Computed values

HSE06 ΔSCF on r2SCAN+rVV10 geometries predicts that a Cl atom (bonded to Mo; one of 3 alike) of intact adsorbed MoCl5 on trimethylsilylated α-cristobalite SiO2(101) (2.4 OSiMe3/nm², 2.4 OH/nm²) (coverage 0.61 × 10¹⁴ cm⁻²) (remark: not checked against measurements; one of several forms of this termination; less sure, as electrons probably drifted into a level that the hole pulls down) has a Cl 2p3/2 binding energy shift relative to Cl bonded to H in gas-phase HCl of -3.03 eV.